MgScCu$_2$ [#225], (110) surface, 8.9 Å thick film by optB88-vdW => D(E) averaged from about 0.2 eV below to about 0.2 eV above E$_F$ 0.771 states/eV per atom